First-principles data

With GGA-PBEsol, we obtain for Cd1 Mg2 S2 Se1 [#160] a minimum optical phonon frequency ω$_{min}$ at the Γ point (imaginary modes negative) of 43.66 1/cm, an average electronic part of the relative permittivity of 5.066 and a long-wavelength index of refraction (isotropic average) of 2.251.